According to one-shot HSE06 on r2SCAN+rVV10 orbitals and geometries, a free-standing (001) film of 6 cation layers cut from polar orthorhombic (Pca21) Hf0.5Zr0.5O2 (polar axis c, Hf and Zr in alternate planes, at +3% biaxial strain, bare, faces named by its polarization as cut) (remark: not checked against measurements) has a total energy of the uncleaved crystal at matching strain relative to that of undeformed monoclinic bulk (space group P21/c) of 145.8 meV per cation.
According to PBEsol on r2SCAN+rVV10 geometries, an unsupported 5-cation-layer (111) slab cleaved from ferroelectric o-HfO2 (Pca21) (polar direction c, strained -3% along both in-plane directions, no surface passivation, sides designated by the polarization of the bulk-truncated slab) (remark: not checked against measurements) has a total energy of the uncleaved crystal at matching strain relative to that of undeformed monoclinic bulk (space group P21/c) of 143.3 meV per cation.